## trigonal Te, interstitial Pt (Pt_i)
r2SCAN+rVV10 results
QTAIM charge of the Pt atom with the defect in the 0 charge state: -0.50 e

## hexagonal MoSi2, interstitial Pt (Pt_i)
r2SCAN results
remark: may be far off, from a poor partition
QTAIM charge of the Pt atom with the defect in the 0 charge state: -3.08 e